r²SCAN+D3(BJ) predicts that C₆H₄F₈N₂O₆ in #2 (+1.6% isotropic strain within the (100) plane) (remark: doubtful) has a hole effective mass (harmonic mean over directions) of 7.257 m0. DFT (LDA) gives RuIrNi₃Al₅ in #99 a density of states within about 0.2 eV of the Fermi energy of 0.436 states/eV per atom.